Simulation summary

HfGeW2O10 (No. 25), -1% biaxial strain in the (001) plane by DFT (PBEsol) → atomic volume 12 Å³ per atom
ordered Ge0.5Si2.5N4 (No. 166), +0.8% biaxial strain in the (0001) plane by GFN1-xTB (tight binding) → atomic volume 9 Å³ per atom